{"compound": "cuprite (Cu2O)", "system": "nitrogen–chlorine defect pair (N_O–Cl_O), charge state 0, Cs symmetry", "method": "r2SCAN meta-GGA", "remark": "the structure may be metastable in r2SCAN", "interatomic distance d_N–Cu from the defect N, averaged over 4 adjacent Cu atoms [Å]": 1.846, "net spin magnetic moment [Bohr magnetons]": 0}